DFT results

## Li2GeTe2 (space group Pmn21, no. 31)
r²SCAN results
electronic permittivity: 15.57

## Ti4La4SrO15 (space group P3c1, no. 158)
r²SCAN results
electronic permittivity: 5.41
lowest optical vibration at Γ: 40 cm⁻¹
highest vibration at Γ, with the longitudinal shift: 785 cm⁻¹
mean frequency of the polar vibrations: 116 cm⁻¹

## SnNaP (space group R3m, no. 160)
r²SCAN results
electronic permittivity: 8.93
lowest optical vibration: 94 cm⁻¹
highest vibration at Γ, with the longitudinal shift: 325 cm⁻¹
frequency of Na in step with its own copies: 124 cm⁻¹

## NaBBr4 (space group I41/a, no. 88)
r²SCAN results
electronic permittivity: 2.97